Simulation summary

r2SCAN predicts that a Ga atom (neighbours O at 1.88, 1.94, 2.02 and 2.05 Å; H at 1.59 Å; nearest metal Ga at 3.02 Å; 1.59 Å from the defect) at an O vacancy holding one H (charge -1; as H on metal; the missing O was bonded to 2 In and 2 Ga; nearest metals Ga at 1.8 Å, Ga at 2.3 Å, In at 2.5 Å, Zn at 3.4 Å and In at 3.5 Å) in amorphous InGaZnO4 quenched at 270 K/ps (remark: not checked against measurements; a learned potential made the glass; the structure isn't a minimum in HSE06; it may ionize in a larger cell; metals trap two of the electrons, and in HSE06 such forms are almost never as stable as charge +1; includes a lasting rearrangement of the glass; without the cell's charged background, about 0.2 eV higher per unit of positive charge; with the core hole its sign may differ) has an initial-state Ga 1s binding-energy shift (relative to its element's mean in the defect-free film) of -0.03 eV and an initial-state Ga 1s binding-energy shift (relative to the same atom without the defect) of -0.10 eV.